DFT results

* MnP (manganese phosphide) (Pnma), (100) surface plane, 10.3 Å film: r2SCAN density of states within about 0.2 eV of the Fermi level 0.486 states/eV per atom, spin polarisation near the Fermi level -13.03 %, largest spin moment on one atom 2.662 μB
* Pb₂ZrTiO₆ (PZT 50/50) (P4/mmm): SevenNet-l3i5 (machine-learned potential) volume 13.7 Å³/atom
* BaCuO₂ (barium cuprate) (Cmcm), (001) surface plane, 8.0 Å film: PBEsol electron affinity 3.08 eV
* Cs₂Pb₂I₅Br (I4/mmm): r2SCAN formation energy -1.36 eV/atom
* Co (Fm-3m), (001) surface, 10.4 Å film: PW91 net magnetic moment 1.68 μB/atom
* Mo₆C₅ (C2/m), (110) surface plane, 13.3 Å film: PBE density of states within about 0.2 eV of the Fermi level 0.590 states/eV per atom
* MnCoBi₃Sb (Pm): PBEsol (remark: doubtful: it includes the strain energy of another functional's geometry) energy of mixing from MnCoSb4 and MnCoBi4 in the P2/m structure 8.254 meV/atom
* Fe₂Si (diiron silicide) (P3̄m1), (101̄0) surface plane, 10.2 Å film: PBE density of states within about 0.2 eV of the Fermi level 0.694 states/eV per atom, spin polarisation near the Fermi level -0.94 %, largest spin moment on one atom 2.531 μB
* InF₃ (indium(III) fluoride) (R3̄c), Pb-on-In substitution (Pb_In), 1 in 8: HSE06@PBE calculated widest gap near the Fermi level 3.133 eV, calculated gap between filled and empty levels 1.112 eV, net spin moment of the cell 0.990 μB, largest spin moment on one atom 0.290 μB; vs observed: undoped InF3 (R-3c): band gap = 8.2 eV
* PbCdHgZn3Se6 (Cm): PET-MAD-S 1.6 (machine-learned potential) (remark: doubtful: the cell and its end members may not have kept one structure) energy of mixing from PbCd2Zn3Se6 and PbHg2Zn3Se6 in the Cm structure 0.689 meV/atom
* Sb2Se25 (P1), close pair: PBE (remark: doubtful: it includes the strain energy of another functional's geometry) interaction energy of the pair (negative for attraction) 0.473 eV
* AlInN2 (Cm): PBE highest zone-centre vibration of the computed cell 701.2 cm⁻¹
* SrGaAl (P6̄m2), neutral missing Sr atom (v_Sr), 24-atom cell: PBEsol density of states within about 0.4 eV of the Fermi level 0.571 states/eV per atom
* FeNiB₂ (Pmn2₁), (100) surface plane, 9.2 Å film: PBEsol (remark: doubtful: it includes the strain energy of another functional's geometry) surface energy 3.39 J/m2
* HfWO5 (Pm), under +2% of biaxial strain in the (100) plane (on the ordered crystal's own axes): PBE lattice constant a 3.890 Å, lattice constant b 3.902 Å, lattice constant c 6.793 Å
* zinc-blende boron phosphide (F4̄3m), (110) surface plane, 14.4 Å film: PBE calculated band gap 0.34 eV; vs observed: bulk BP (zinc blende, F-43m): band gap = 2.0 eV